Computed values

Compound, Space group, Functional, Calculated minimum direct band gap [eV], Calculated band gap in the presence of spin-orbit coupling [eV]
C12H17NS, P21, DFT-HSE06, 4.48, 4.45